{"compound": "UPt₃", "space_group": "P6₃/mmc, No. 194", "method": "DFT-r2SCAN", "heat of formation [eV per atom]": -0.88}